GGA-PBEsol predicts that LaCe2In2 in Imm2 (remark: doubtful: the cell and its end members may not have kept one structure) has a ΔH_mix relative to La₃In₂ (Immm) and Ce₃In₂ (Immm) of 6.444 meV atom⁻¹.